reaction AlH(hfac)* → Al(hfac)* + H* on Al/Cu-terminated θ-CuAl2(101), hfac: hexafluoroacetylacetonate; RPBE//rev-vdW-DF2 (remark: this method puts whole depositions too far uphill); reaction energy with each species adsorbed separately: -0.01 eV
(101) face of alpha-cristobalite SiO2 carrying 4.9 hydroxyls per square nanometre as single silanols, Co atom (in CoHO2; bonded to O, and to 2 O of the surface) of the adsorbed product of the step O-Co(C5H5)* + H2O2 → O-Co(OOH)* + CpH (earlier: CoCp2 binds at O-H and loses Cp as CpH), coverage 0.61 per nm²; HSE06 ΔSCF on r2SCAN+rVV10 geometries (remark: not checked against measurements; the product may have lower forms; less sure, as electrons probably drifted into a level that the hole pulls down; about the mean of a spin-split line; functionals disagree widely; less sure for a transition metal in a compound); ΔBE Co 2p3/2 (ref. Co bonded to 7 C in gaseous CpCo(CO)2): 1.54 eV
GaN (gallium nitride), pair made of a Sc atom occupying a Ga lattice site and a F atom occupying a N lattice site, net spin 1 μB at charge +1 and 0 μB at charge 0; HISS (remark: one charge is never the lowest (negative U); it has rearranged away from the named sites; such values missed their lab check); vertical photoluminescence energy for electron capture at charge +1: 0.08 eV; vertical photoionization energy for electron emission from charge state 0: 2.28 eV; vertical emission energy for radiative capture of a hole by the defect in charge state 0: 1.78 eV; Franck-Condon photoionization energy for hole release from charge +1: 3.98 eV
the reaction Ru(acac)2(CO)2* → Ru(acac)(CO)2* + acac* on Ru(0001) precovered with 3.8 NH per nm², 1.59 nm² cell, acac: acetylacetonate; harmonic transition-state theory on r2SCAN+rVV10//rev-vdW-DF2 (remark: the same calculation in rev-vdW-DF2 missed its lab check on clean surfaces' barriers; DFT didn't follow the whole path; may be too fast, as any rise to the separated fragments isn't counted); log10(kf/s⁻¹) at 200 °C: 5.4; log10(kf/s⁻¹) at 300 °C: 6.8; log10(kf/s⁻¹) at 400 °C: 7.8
clean InSb (110), reaction Al(CH3)3(g) → Al(CH3)2* + CH3* (dissociative adsorption; Al(CH3)2 goes to the Sb atom and CH3 to the In atom) at two bonded surface atoms (bare In and bare Sb), 1.80 nm² cell; ωB97M-V//r2SCAN+rVV10 (remark: not checked against measurements); reactant adsorption energy (negative if bound): -0.81 eV; reaction energy relative to the separated reactants: -0.90 eV
polar orthorhombic (Pca21) HfO2 with Al on 6.25% of the cation sites and Ta on 6.25% of the cation sites, clamped to the polar phase's (001) plane at -2% biaxial strain, in its own lowest orientation, one quasi-random Hf28Al2Ta2O64 cell; r2SCAN+rVV10; effective coordination number of Al: 5.7; mean bond length at Al sites: 1.961 Å; effective coordination number of Hf: 6.6; mean bond length at Hf sites: 2.125 Å; effective coordination number of Ta: 6.5; mean bond length at Ta sites: 2.035 Å
sinoite (Si2N2O), pair made of a N-on-O antisite and a C atom occupying a N lattice site, charge -1, spin 1/2, about C1 symmetry, nucleus: Si with 1 O at 1.63 Å, 2 N at 1.72 to 1.74 Å and 1 C at 1.79 Å, 1.79 Å from the atom with the most spin; PBEsol on HSE06 geometries (remark: the isotropic part lacks core polarization); ²⁹Si Fermi contact term: 29.4 MHz; ²⁹Si anisotropic HFCC A_aniso (A∥ = A_iso + 2A_aniso): -1.50 MHz
Si(100)-(2×1) passivated with one Cl per dimer atom (two per dimer), etch step (*Si)2SiCl2 + Br(g) → (*Si)SiBrCl2 + *Si• (Br• breaking the Si-Si back bond; once the site has reacted with 1 Cl2), 1.18 nm² cell; transition-state theory on HSE06-D3(BJ)//r2SCAN+rVV10 with a ωB97M-V cluster correction (remark: r2SCAN+rVV10 missed its lab check on barriers; includes the strain of a crowded layer; semilocal DFT tends to lower or remove radicals' barriers; the path was followed in a higher electronic state); lg(k/s⁻¹) at 25 °C, reactant already adsorbed: 7.5; lg(k/s⁻¹) at 250 °C, reactant already adsorbed: 9.5
(Li, V) co-doped layered hexagonal AlN with 12.5% Li and 12.5% V on the cation sites, layers held flat, stress-free, one quasi-random Al36Li6V6N48 cell; r2SCAN+rVV10; average volume per cation: 19.68 Å^3; lattice constant ratio (c/a): 1.259
O_i defect in amorphous In-Ga oxide, cation ratio In:Ga = 1:2, mean over sites; HSE06 + transition-state theory with r2SCAN prefactors (remark: a learned potential made the glass; not checked against measurements; it may sooner change its charge at most sites; a lower hop is often missed); lg of the lowest-barrier O-O bond exchange rate to another O pair in s⁻¹, charge 0, at 100 °C: -6.8; lg of the lowest-barrier O-O bond exchange rate to another O pair in s⁻¹, charge 0, at 250 °C: -1.1; lg of the lowest-barrier O-O bond exchange rate to another O pair in s⁻¹, charge 0, at 400 °C: 2.1
Ge(OH)3-OSiH3 + OH⁻ reaction (aqueous, Ge-O cleavage, SiGe oxide cluster model), 2 further explicit waters, etchant at 1 mol/L, associative path; r2SCAN-D4/SMD//B3LYP-D4 (remark: this method missed its lab check); ΔG of the reactant complex vs. separated reactants (25 °C): -26.3 kJ/mol; G(TS1) − G(separated reactants) for Ge–O bond formation with H transfer at 25 °C: 2.2 kJ/mol; ΔG(INT) vs. separated reactants (adduct, 25 °C): -41.0 kJ/mol; ΔG_TS2 relative to the free reactants (Ge-O breaking, T = 25 °C): -18.2 kJ/mol; relative Gibbs energy of the post-reaction complex (25 °C, separated reactants as zero): -39.7 kJ/mol
decomposition of IrCl(CO)3* to Ir(CO)3* + Cl* over Al/Ir-terminated IrAl(110) in the presence of preadsorbed atomic hydrogen (7.8 atoms/nm²), 1.02 nm² cell; harmonic transition-state theory on optB88-vdW//rev-vdW-DF2 (remark: the same calculation in rev-vdW-DF2 missed its lab check on clean surfaces' barriers; a bond is so stretched that an adsorbate may be little more than its pieces; an adsorbed state may be short-lived; may be too fast, as any rise to the separated fragments isn't counted); log10(kf/s⁻¹) at 200 °C: 10.2; log10(kf/s⁻¹) at 300 °C: 10.7; log10(kf/s⁻¹) at 400 °C: 11.0
CH3 adsorbed on Ru/Si-terminated CsCl-type RuSi(110) precovered with 2.1 tmm per nm², 0.97 nm² cell, tmm: trimethylenemethane; optB88-vdW//rev-vdW-DF2 (remark: the same calculation in rev-vdW-DF2 missed its lab check on clean surfaces); chemisorption or physisorption energy (negative if bound): -1.89 eV; change in adsorption energy relative to the clean surface (positive = weaker binding): -0.09 eV
sapphire (Al2O3), pair made of an O vacancy defect and a Ge atom occupying an Al lattice site, net spin 0 μB at charge +1 and 1 μB at charge 0; r2SCAN (remark: such values missed their lab check); reorganization energy in charge state +1, from the optimized geometry of charge state 0: 1.28 eV; SHR in charge state +1, from the geometry of charge state 0: 19; effective vibrational quantum ħΩ at charge +1 along the generalized coordinate Q between charge states +1 and 0: 59 meV; reorganization energy in charge state 0, from the optimized geometry of charge state +1: 1.34 eV; SHR in charge state 0, from the geometry of charge state +1: 20; effective vibrational quantum ħΩ at charge 0 along the generalized coordinate Q between charge states +1 and 0: 59 meV
otherwise H-saturated Si(001)(2×1) containing rebonded SB steps, reaction Br* + H* → HBr(g) (recombinative desorption) at two neighbouring rebonded atoms at a step's foot (Si-Br and Ge-H), 4.73 nm² cell; r2SCAN+rVV10; ΔZPE of reaction (to separated products): -0.07 eV
V_Ga close to the interface of amorphous Al2O3 deposited on amorphous InGaZnO4, 2.2 Å into the amorphous InGaZnO4 from interface 1; r2SCAN (remark: one site in one model; the glass itself may hold the carrier; includes a wider rearrangement of the stack; the same calculation in HSE06 missed its lab check); ε(+3/+1) − E_VBM, a-InGaZnO4: 0.12 eV; ε(+1/0) − E_VBM, a-InGaZnO4: 0.75 eV